amorphous In-Ga-Zn-O (In:Ga:Zn = 2:1:1), 13 non-hydroxyl O atoms (those within 4 Å of the defect) at interstitial H (charge +1; as a hydroxyl; nearest metals In at 2.6 Å, Ga at 2.6 Å, In at 2.7 Å, Ga at 2.8 Å and In at 2.8 Å) / r²SCAN (remark: not checked against measurements; a learned potential made the glass; without the cell's charged background, about 0.2 eV higher per unit of positive charge) / average initial-state O 1s core-level binding energy shift relative to the same atoms in the defect-free structure 0.09 eV
gaseous Ti(SH)2, name: bis(sulfanyl)titanium / B2GP-PLYP-D3(BJ)//ωB97X-D3(BJ) (remark: not checked against measurements) / vertical ionization energy 7.65 eV / IE_ad 7.43 eV
CaRhIn (Pnma, No. 62), r2SCAN structure, axes b < a < c / HSE06 / areal ballistic conductance for transport normal to the (001) plane 0.475 ×10¹⁵ S/m² / areal ballistic conductance for transport normal to the (100) plane 0.462 ×10¹⁵ S/m² / areal ballistic conductance for transport normal to the (010) plane 0.525 ×10¹⁵ S/m² / areal ballistic conductance for transport normal to the (110) plane 0.549 ×10¹⁵ S/m² / areal ballistic conductance for transport normal to the (101) plane 0.456 ×10¹⁵ S/m² / areal ballistic conductance for transport normal to the (011) plane 0.536 ×10¹⁵ S/m²
additional C adatom on Rh(111) already carrying 4.0 C atoms/nm², 1.01 nm² cell / optB88-vdW//rev-vdW-DF2 (remark: the same calculation in rev-vdW-DF2 missed its lab check on clean surfaces) / formation energy relative to CH<sub>4</sub>(g) and H<sub>2</sub>(g) 2.08 eV / weakening of adsorption relative to the clean surface (positive if weaker) 0.61 eV
slab model of the orthorhombic Pca21 Hf<sub>0.5</sub>Zr<sub>0.5</sub>O<sub>2</sub> (001) surface (free-standing, 6 cation layers), polar axis c, Hf and Zr in alternate planes, with 2 × (O replaced by 2 F) on each face per 26 Å² cell, faces named by its polarization as cut / LDA on r2SCAN+rVV10 geometries (remark: not checked against measurements; the film left that phase as it relaxed, and what it became depends on the search; rough, as the bare film leaves this phase) / E<sub>sub</sub> per substitution of 2 F for one O on the pristine slab, using HF and producing H<sub>2</sub>O (negative when energetically favoured) -2.880 eV
Si<sub>0.5</sub>Ge<sub>0.5</sub>(100) surface with OH on the Si atom and H on the Ge atom of every dimer, on alternating sides of the dimer row, etch step (*Ge)(*GeH)(*Si)Si(OH) + HF(g) + H2O(g) → (*GeH)(*Si)SiF(OH) + *GeH + H2O(g) (HF breaking the Si-Ge back bond, with H2O as the proton's relay), at the Si that starts bonded to O at 1.66, Si at 2.36, Ge at 2.39 and Ge at 2.47 Å, whose 2.39 Å bond breaks, 1.22 nm² cell / r2SCAN+rVV10 (remark: one random arrangement of the alloy) / Si-F distance at the transition state (a bond that the reaction forms) 2.98 Å / O-H distance at the transition state (a bond that the reaction forms) 1.09 Å / Ge-H distance at the transition state (a bond that the reaction forms) 1.72 Å / scissile F–H bond length in the transition structure 1.30 Å / scissile O–H bond length in the transition structure 1.59 Å / scissile Si–Ge bond length in the transition structure 2.70 Å
gas-phase dissociative ionization e⁻ + Ta(OEt)5 → Ta(OEt)4⁺ + OEt + 2 e⁻ / r2SCAN-D4//ωB97X-D3(BJ) (remark: not checked against measurements; a structure keeps a stray imaginary mode) / thermochemical reaction threshold ΔE(0 K) 8.60 eV
NiSi2 (Fm-3m), free-standing 0.62 nm thick (111) film, 6 atomic layers, both faces Si-terminated and cut 0.78 Å above the next Ni layer, with 8 N atoms/nm² adsorbed in an ordered layer on the top face, 300 K, current along [1-21] / RPBE on rescaled r2SCAN geometries (remark: not checked against measurements; for the clean film: a slightly lower magnetic state may exist) / G<sub>bal</sub>/G<sub>bal</sub>,clean along the same crystal direction 0.783
trigonal BaSi2 (P-3m1), r2SCAN structure / HSE06 / areal ballistic conductance for transport normal to the (0001) plane 0.218 ×10¹⁵ S/m² / areal ballistic conductance for transport normal to the (10-10) plane 0.245 ×10¹⁵ S/m² / areal ballistic conductance for transport normal to the (11-20) plane 0.244 ×10¹⁵ S/m² / areal ballistic conductance for transport normal to the (10-11) plane 0.232 ×10¹⁵ S/m²
Mo(110) (clean surface), reaction Mo(NtBu)2(NMe2)2 → Mo(NtBu)2(NMe2)* + NMe2* (Mo(NtBu)2(NMe2)2 = bis(tert-butylimido)bis(dimethylamido)molybdenum) at a full inhibitor layer of acetylacetone (enol) (bound by Hacac → C5H7O2* + ½ H2; 3.3 per nm²), less one molecule per cell,, 1.54 nm² cell, gas at 10 Pa / transition-state theory on rev-vdW-DF2//r2SCAN+rVV10 (remark: not checked against measurements; a product has no bond to the surface, and might desorb; the product can fall back, so it assumes a further step that takes 1 s; with estimated vibrations) / log10(r<sub>net</sub> / s⁻¹) per site at 150 °C, competing reactions neglected -19.2 / log10(r<sub>net</sub> / s⁻¹) per site at 250 °C, competing reactions neglected -17.3 / log10(r<sub>net</sub> / s⁻¹) per site at 350 °C, competing reactions neglected -17.3
gas-phase reaction GeMe3(CF3) → GeMe2(CF3) + Me / ωB97M-V//PBE0-D3(BJ) / reaction enthalpy for bond cleavage at 298 K 341.8 kJ mol⁻¹ / ΔG<sub>r</sub> at 298 K and 1 bar 291 kJ mol⁻¹ / ΔG<sub>r</sub> at 500 K and 1 bar 255 kJ mol⁻¹ / ΔG<sub>r</sub> at 700 K and 1 bar 221 kJ mol⁻¹
SiHI<sub>3</sub> adspecies on the Si termination of tetragonal WSi<sub>2</sub>(112) / detailed balance with unit sticking on r2SCAN+rVV10//rev-vdW-DF2 (remark: the same calculation in rev-vdW-DF2 missed its lab check on binding energies; a pose with a barely broken bond is lower; some starts fell apart, so it may be short-lived) / base-10 logarithm of the desorption rate constant in s⁻¹ at 200 °C 10.2 / base-10 logarithm of the desorption rate constant in s⁻¹ at 300 °C 11.4 / base-10 logarithm of the desorption rate constant in s⁻¹ at 400 °C 12.2
hydroxylated monoclinic ZrO2(-111), with 4.5 bridging OH per nm², surface Zr atom (bonded to 6 O, and to O of the adsorbate; 1.6 Å below the adsorbate-free surface's top heavy atom; one of 2 alike) beside intact adsorbed acetylacetone (enol), coverage 0.75 per nm² / PBEsol ΔSCF on r2SCAN+rVV10 geometries (remark: its lab check passed, but had no case like this; its calibration, in a metal, may not carry over; at best metastable, as a reacted form is lower; a bond of the surface opens; less sure for a transition metal in a compound) / binding energy E<sub>b</sub> of the zirconium 3d5/2 level with respect to the vacuum level of the surface without adsorbates (calibrated to one measured line) 185.57 eV
a-SiO<sub>2</sub> with 2.1 OSiMe3/nm² and 2.1 OH/nm², etch step (*O)3Si(OH) + HF(g) → (*O)3SiF + H2O(g) (HF replacing OH), at the Si that starts bonded to O at 1.60, O at 1.61, O at 1.62 and O at 1.65 Å, whose 1.62 Å bond breaks, 1.45 nm² cell / HSE06-D3(BJ)//r2SCAN+rVV10 (remark: r2SCAN+rVV10 missed its lab check on barriers; one patch of a glass that a learned potential made; one site of one small amorphous model) / activation energy from the adsorbed state 1.19 eV / E(TS) − E(separated reactants) 0.74 eV / backward activation energy E<sub>a</sub>,b (adsorbed products as reference) 1.36 eV
loss of one Rh atom from Rh(SiH<sub>3</sub>) to give SiH<sub>3</sub> in the gas phase / ωB97M-V//ωB97X-D3(BJ) (remark: not checked against measurements; a ground state's spin is unsure; an atom's spin-orbit lowering may be too small) / bond cleavage energy at 0 K 2.92 eV
amorphous Al<sub>2</sub>O<sub>3</sub> surface with OH at an areal density of 7.2 nm⁻², Cl atom (in Cl3Hf; bonded to Hf; Cl-Hf 2.42 Å) of the adsorbed product of the step O-H* + HfCl4 → O-HfCl3* + HCl, coverage 0.90 per nm² / r2SCAN+rVV10 (remark: one small patch, and a learned potential made the glass; the surface is metastable, as it has a lower form; the product may have lower forms) / Δz above the uppermost heavy atom of the adsorbate-free surface 0.0 Å
Ir_Ta in a-Ni<sub>50</sub>Ta<sub>50</sub>, mean over sites / r²SCAN (remark: this method missed its lab check; a learned potential made the glass; only 2 sites gave a value; sites were chosen for an easy hop of the host's atom) / ΔE<sub>a</sub> vs Ta self-diffusion, vacancy hop (barrier difference − binding) 1.19 eV
gas-phase dissociative ionization e⁻ + InH2(NHtBu) → InH2⁺ + NHtBu + 2 e⁻ / PBE0-D3(BJ)//ωB97X-D3(BJ) (remark: not checked against measurements) / thermochemical reaction threshold ΔE(0 K) 9.59 eV
the gas-phase dissociation WO2(OH)(OtBu)⁻ → WO2(OtBu)⁻ + OH / ωB97M-V//ωB97X-D3(BJ) (remark: not checked against measurements) / reaction energy for dissociation at 0 K 4.03 eV
gas-phase reaction Hf(CH3O)(MeCp)2(CH3) + B(OH)(OSiH3)2 → Hf(OB(OSiH3)2)(MeCp)2(CH3) + CH3OH, second reactant: a molecular model of boron's hydroxyl; surface modeled: silica / PBE0-D3(BJ)//ωB97X-D3(BJ) (remark: not checked against measurements) / enthalpy change from reactants to products at 298 K -24.8 kJ mol⁻¹
zinc-blende AlP (F-43m, No. 216), Zn on the Al site (Zn<sub>Al</sub>) / DD-RSH-CAM (remark: this charge state isn't settled) / Zn–P nearest-neighbour bond length for charge 0 2.38 Å / Zn dopant offset from the lattice site at q = 0 0.04 Å / Zn–P nearest-neighbour bond length for charge -1 2.40 Å / Zn dopant offset from the lattice site at q = -1 0.00 Å
an isolated pair of neutral Ir and Tl atoms, lowest electronic state found, relative to the separate atoms / scalar-relativistic MP2 (remark: not checked against measurements; lacks spin-orbit coupling, which matters here) / interaction potential at an internuclear distance of 1.2 Å 150.0 eV / interaction potential at an internuclear distance of 1.3 Å 96.26 eV / interaction potential at an internuclear distance of 1.4 Å 61.57 eV / interaction potential at an internuclear distance of 1.5 Å 38.85 eV / interaction potential at an internuclear distance of 1.6 Å 23.88 eV / interaction potential at an internuclear distance of 2 Å 1.161 eV
isolated system of one neutral nitrogen atom and one neutral krypton atom, lowest electronic state found, relative to the separate atoms / scalar-relativistic PBE0 (remark: not checked against measurements) / interaction potential at an internuclear distance of 1.5 Å 4.999 eV / interaction potential at an internuclear distance of 1.6 Å 3.752 eV / interaction potential at an internuclear distance of 1.8 Å 2.649 eV / interaction potential at an internuclear distance of 2 Å 1.959 eV / interaction potential at an internuclear distance of 2.2 Å 1.040 eV / interaction potential at an internuclear distance of 2.4 Å 0.533 eV
bare monoclinic-phase HfO<sub>2</sub> (001) substrate, C atom (bonded to 3 H and C; one of 2 alike) of intact adsorbed acetylacetone (enol), coverage 0.95 per nm² / HSE06 ΔSCF on r2SCAN+rVV10 geometries (remark: not checked against measurements; the surface is metastable, as it has a lower form; at best metastable, as a reacted form is lower; a bond of the surface opens) / C 1s core-level shift with respect to C bound to 3 H and one C in gas-phase acetylacetone, 1.50 Å from its non-hydrogen neighbour -0.84 eV